DFT results

Q: What does r2SCAN give for an In atom (bonded to 5 O; to 6 O without the defect; 2.54 Å from the defect) at an O vacancy holding one H (charge +1; as H on metal; the missing O was bonded to 3 In and 1 Zn; nearest metals Zn at 1.8 Å, In at 2.2 Å, In at 2.3 Å, In at 2.5 Å and Zn at 3.0 Å) in am-InGaZnO₄ (remark: such values missed their lab check, which had only other elements; a learned potential made the glass)?
A: The ¹¹⁵In nuclear quadrupole coupling constant (C_Q) is 191 MHz and the asymmetry parameter of the nuclear quadrupole interaction is 0.29.